DFT results

Ga₆In₂Se₅S₃ [P3m1], neutral Se monovacancy (VSe) (site 5 of 5), 48-atom simulation cell, with respect to the elemental phases by PBE+D3(BJ) -> formation energy E_f 2.81 eV
PtSnTeSSe₂, neutral Se-on-Pt antisite (SePt) in a sheet, 36-atom simulation cell, with respect to the elemental phases by DFT-r2SCAN (remark: doubtful: it includes the strain energy of another functional's geometry) -> formation energy E_f 2.07 eV
CSi₄ [C2/m], neutral C-on-Si antisite (CSi) (site 2 of 4), Si-rich environment, 30 atoms per supercell by DFT-PBEsol -> formation energy E_f -0.98 eV
SrCaSi [Pnma], neutral Sr vacancy, 24-atom cell, from the pure elements by DFT-PBEsol (remark: doubtful) -> formation energy E_f 2.83 eV
TiTaNi4 [F-43m], neutral Ti vacancy, 24-atom cell, from the pure elements by vdW-DF-C09 (remark: doubtful: it includes the strain energy of another functional's geometry) -> formation energy E_f 2.85 eV
NbTaHfC₃ [P3m1], neutral Hf-on-Nb antisite (HfNb), 24-atom simulation cell, with respect to the elemental phases by DFT-r2SCAN -> formation energy E_f -1.02 eV
VTa₂C₃ [P3̄m1], neutral Ta monovacancy (v_{Ta}), 24-atom simulation cell, with respect to the elemental phases by DFT-r2SCAN -> formation energy E_f 4.05 eV
Al₂AsBi [P3m1], neutral As-on-Al antisite (AsAl) (next to 1 As and 3 Bi), 36-atom simulation cell, with respect to the elemental phases by MACE-MPA-0 (machine-learned potential) -> formation energy E_f 0.88 eV
Sn₆As₃I₂Cl [C2/m], neutral Sn-on-I antisite (SnI), 36-atom simulation cell, with respect to the elemental phases by PET-OMAD-S (machine-learned potential) -> formation energy E_f 1.12 eV
K₂Se [I4/mmm], neutral K monovacancy (VK), (001) biaxial strain ε = +1.5%, 24-atom cell, K-rich limit by DFT-PBEsol -> formation energy E_f 2.81 eV
ScB₇N₈ [Cm], neutral N monovacancy (VN) (site 4 of 8), 48-atom simulation cell, with respect to the elemental phases by MACE-MPA-0 (machine-learned potential) (remark: doubtful: it includes the strain energy of another functional's geometry) -> formation energy E_f 5.55 eV
NbTaCN [P3m1], neutral C-on-N antisite (CN) (next to 3 Nb and 3 Ta), 32-atom simulation cell, with respect to the elemental phases by optB88-vdW (remark: doubtful: it includes the strain energy of another functional's geometry) -> formation energy E_f 1.24 eV
PtLi₂Sb [F4̄3m], neutral Pt monovacancy (VPt), 32-atom simulation cell, with respect to the elemental phases by SevenNet-0 (machine-learned potential) -> formation energy E_f 1.06 eV
In₃Ni₂ [P3̄m1], neutral In monovacancy (VIn) (11-fold site), Ni-rich environment, 30 atoms per supercell by PET-OMat-S (machine-learned potential) -> formation energy E_f 1.10 eV
MoTiSeTe₃ [P3m1], neutral Ti monovacancy (VTi), 24-atom simulation cell, with respect to the elemental phases by rev-vdW-DF2 -> formation energy E_f 3.46 eV
Cd₂AgCCl [Pm], neutral Cd monovacancy (VCd), 30-atom simulation cell, with respect to the elemental phases by DFT-r2SCAN (remark: doubtful: it includes the strain energy of another functional's geometry) -> formation energy E_f 1.78 eV
GeSi₄C₅ [I4̄m2], neutral interstitial C (Cᵢ), 50-atom simulation cell, with respect to the elemental phases by DFT-PBE -> formation energy E_f 6.16 eV
Heusler AlFe₂V, neutral Fe-on-Al antisite (Fe_{Al}), 32-atom simulation cell, with respect to the elemental phases by DFT-PBEsol -> formation energy E_f 1.69 eV
Ge₃SiO₈ [C2/m], neutral Ge monovacancy (VGe) (site 1 of 2), 48-atom simulation cell, with respect to the elemental phases by DFT-PBEsol -> formation energy E_f 11.47 eV
Ga4Se3S [P3m1], neutral Li interstitial, 32-atom cell, from the pure elements by PBEsol+D3(BJ) (remark: doubtful: it includes the strain energy of another functional's geometry) -> formation energy E_f -0.53 eV
Co₂Si [Pnma], neutral B interstitial (Bᵢ), Si-rich environment, 24 atoms per supercell by DFT-PBE -> formation energy E_f 1.39 eV
δ-WN, neutral N monovacancy (VN), N-rich environment, 36 atoms per supercell by PET-MAD-S 1.6 (machine-learned potential) -> formation energy E_f 0.58 eV
AlP [Imm2], neutral Al monovacancy (VAl), (110) biaxial strain ε = -1%, 32-atom cell, Al-rich limit by DFT-PBEsol -> formation energy E_f 5.12 eV
CuPt-ordered GaInAs₂, neutral As monovacancy (VAs) (next to 1 Ga and 3 In), 28-atom simulation cell, with respect to the elemental phases by MACE-MPA-0 (machine-learned potential) -> formation energy E_f 1.58 eV